[HSE06 hybrid DFT] AlN, Mg atom occupying an Al lattice site complexed with a Ge atom occupying an Al lattice site (Mg_Al–Ge_Al), charge -1, spin 1/2, about C1 symmetry, nucleus: N with 3 Al at 1.87 to 1.89 Å and 1 Ge at 2.00 Å, 2.0 Å from the atom with the most spin (remark: this charge is never the stable one): isotropic ¹⁴N hyperfine coupling a = 70.6 MHz, axial ¹⁴N hyperfine coupling b (A∥ = a + 2b) = 5.30 MHz, quadrupole coupling eQVzz/h of ¹⁴N = 1.43 MHz, field-gradient asymmetry η = 0.33, net spin on the atom (in its Voronoi cell) = 0.127 electrons, net s spin on the atom (in its PAW sphere) = 0.023 electrons